[r2SCAN] hexagonal Mo₂FeBe₃ [P6₃/mmc]: calculated band gap Eg = 0.0 eV
[HSE06] cubic K₂ZrF₆ [Fm-3m]: calculated band gap Eg = 9.1 eV